crystal	symmetry	system	functional	remark	result	experiment
rhombohedral Ag$_9$Al$_5$Zn	R3	-	PET-OMAD-S (machine-learned potential)	-	formation enthalpy 0.00 eV atom⁻¹	-
rhombohedral GeSb$_2$Se$_2$Te$_2$	R$\bar{3}$m	-	PET-OMAD-S (machine-learned potential)	-	average volume per atom 25.9 Å^3/atom	-
K2NiF4-type calcium orthosilicate	-	under an applied pressure of 4 GPa	HSE06	-	unit-cell edge length a 3.541 angstrom; length of lattice vector c 11.57 angstrom; ρ 3.941 g/cm3; mean nearest-neighbour distance 1.928 angstrom; minimum distance from Si to its nearest neighbors 1.771 angstrom; longest Si–X distance (X = first-shell neighbor) 1.800 angstrom	Ca2SiO4 (K2NiF4 type, I4/mmm): a = 3.564, c = 11.66 Å (synthesized at 22-26 GPa, powder X-ray diffraction); Ca2SiO4 (phase not stated) at ambient pressure: density 3.27 g/cm³
TiPt3Se6Te2	P3m1	on the lattice of HfPt3Se6Te2	r²SCAN+D3(BJ)	-	average DOS within approximately ±0.4 eV of the Fermi level 0.321 states/eV per atom; spin polarization near E$_F$ 17.96 %; largest atomic spin magnetic moment 0.181 μB	-
tetragonal Co$_2$PdPt$_4$	I4mm	-	MACE-MPA-0 (machine-learned potential)	-	C$_{44}$ 95.33 GPa; ν$_{VRH}$ 0.342; polycrystalline longitudinal elastic wave velocity v$_l$ 4.576 km/s; aggregate shear-wave velocity V$_S$ 2.244 km/s; θ$_D$ from the mean sound velocity 308.1 K	-
tetragonal lithium tetrachlorogallate	I$\bar{4}$	under an applied pressure of 2 GPa	HSE06	doubtful: two programs disagree under PBEsol	length of lattice vector c 10.24 angstrom; mean nearest-neighbour distance 2.203 angstrom; minimum distance from Ga to its nearest neighbors 2.179 angstrom; longest Ga–X distance (X = first-shell neighbor) 2.179 angstrom; relative change in volume ΔV/V$_0$ -19.60 %	-
cubic CoCuP	F$\bar{4}$3m	-	PET-OMat-S (machine-learned potential)	without LO-TO splitting	highest Γ-point phonon frequency 343 cm^-1	-
Ge4SSe2Te	R3m	-	r²SCAN+rVV10+SOC	doubtful: the gap is so narrow that the bands may be inverted	average electron effective mass 0.28 m0	-